DFT results

formula & symmetry & method & Ni local moment [Bohr magnetons] & Tc local moment [Bohr magnetons] \\
\hline
CsNiTc2O8 & P-1 & r2SCAN+U & 1.61 & -0.18 \\